Computed values

We ran SCAN+rVV10 on AgNaSn2F6 [R3] and found that its conduction-band effective mass is 0.78 m_0.

When SnPtS2TeSe [C2/m] (+1.2% uniaxial strain along [010]) is calculated with r2SCAN+D3(BJ), the lowest Γ-point phonon frequency excluding acoustic modes (imaginary reported as negative) is 69.11 1/cm.

When monoclinic ordered Ta5Mo0.5W0.5 [C2/m] is calculated with r²SCAN, the a is 5.710 Å, the unit-cell edge length b is 9.223 Å, the length of lattice vector c is 8.504 Å, the density ρ is 16.42 g/cm³, the mean nearest-neighbor separation is 2.800 Å and the lattice angle β of the conventional cell is 109.4 degrees.

We ran MACE-MPA-0 (machine-learned potential) on WGa3 [Pmm2] and found that its E_form is 0.13 eV atom⁻¹.

We ran BEEF-vdW on tetragonal ordered InP0.5Sb0.5 [I-42d] and found that its E_form is -0.14 eV atom⁻¹.

When MgB2C2 [Pnnm] (at 10 GPa) is calculated with HSE06, the calculated direct band gap is 2.613 eV.

We ran OFR2 on tetragonal Hf2Nb2Cu [I4/mmm] and found that its mean atomic volume is 17.9 Å³/atom.

When rhombohedral MgCd6SeTe6 [R3m] is calculated with r²SCAN, the a is 4.580 Å, the length of lattice vector c is 78.57 Å, the density ρ is 5.387 g/cm³ and the mean nearest-neighbor separation is 2.791 Å.

We ran DD-RSH-CAM on cubic MoSnO4 [P213] (+3% biaxial strain in the (001) plane) and found that its calculated direct band gap is 4.949 eV.

When Sr6As3P [Cm] is calculated with PBEsol, the mean atomic volume is 31.0 Å³/atom.

We ran PBEsol on tetragonal Co4NiAu [P4/mmm] (remark: without LO-TO splitting) and found that its highest Γ-point phonon frequency is 274 1/cm.

When tetragonal SrAuZn2Sn [I4mm] is calculated with WC (remark: without LO-TO splitting), the highest Γ-point phonon frequency is 193 1/cm.

When tetragonal BAl4As4Sb [I-4m2] (+1.5% shear strain between [100] and [001]) is calculated with HSE06, the lowest Γ-point phonon frequency excluding acoustic modes (imaginary reported as negative) is 60.80 1/cm.

We ran vdW-DF2 on cubic Ca2AuAg [Fm-3m] and found that its density of states within about 0.2 eV of the Fermi energy is 0.794 states/eV per atom, its average band velocity magnitude at E_F is 5.679 10⁵ m/s, its isotropically averaged Drude plasma energy is 5.770 eV and its orientationally averaged ρλ figure of merit is 10.24 10⁻¹⁶ Ω m².

We ran PBEsol on trigonal Y2ZrN3 [P-3m1] (at 12 GPa) and found that its lowest Γ-point phonon frequency excluding acoustic modes (imaginary reported as negative) is 151.0 1/cm.

We ran LDA on Tl3VO4 [Imm2] and found that its E_form is -1.68 eV atom⁻¹.